DFT results

- In2AlP2N [P3m1]: LDA (remark: doubtful: it includes the strain energy of another functional's geometry) formation enthalpy -0.19 eV/atom
- Rh1 Sc2 Zn1 [P4/mmm, #123]: LDA formation enthalpy -0.70 eV/atom
- Ta1 W3 [P4/nmm, #129]: vdW-DF3-opt1 formation enthalpy -0.10 eV/atom
- Al2 As3 B2 P1 [Cm, #8]: PBEsol formation enthalpy -0.07 eV/atom